Computed values

Q: What does rev-vdW-DF2 on r2SCAN+rVV10 geometries give for one Mo atom on free-standing 1H-MoS₂ single layer with one column of S (upper and lower) substituted by O (remark: not checked against measurements; a trap on the path costs more to leave; assumes that the spin changes freely)?
A: The barrier to pass through the sheet from where it lands is 1.81 eV.

Q: What does B2GP-PLYP-D3(BJ)//ωB97X-D3(BJ) give for the gas-phase dissociative ionization e⁻ + RuCpH(CO)2 → RuH(CO)2⁺ + Cp + 2 e⁻ (remark: not checked against measurements)?
A: The thermochemical threshold energy at 0 K is 12.41 eV.

Q: What does ωB97M-V without VV10//ωB97X-D3(BJ) give for gaseous SiH(NsBu2) (name: (di-sec-butylamido)hydridosilicon) (remark: not checked against measurements)?
A: The mean static electronic polarizability is 20.8 Å³.

Q: What does r2SCAN+rVV10 give for the reaction OH* + EtOH → OEt* + H2O (EtOH = ethanol) on amorphous SiO₂ film surface with an areal OH density of 4.1/nm² (lateral cell area: 1.45 nm²) (remark: one patch of a glass that a learned potential made; the saddle covers only part of the step; the slab has a lower form)?
A: The Si-O distance at the transition state (a bond that the reaction forms) is 1.79 Å, the H-O distance at the transition state (a bond that the reaction forms, shorter of two) is 1.18 Å, the H-O distance at the transition state (a bond that the reaction forms, longer of two) is 1.28 Å, the O-H distance at the transition state (a bond that the reaction breaks, shorter of two) is 1.16 Å, the O-H distance at the transition state (a bond that the reaction breaks, longer of two) is 1.22 Å and the Si-O distance at the transition state (a bond that the reaction breaks) is 1.80 Å.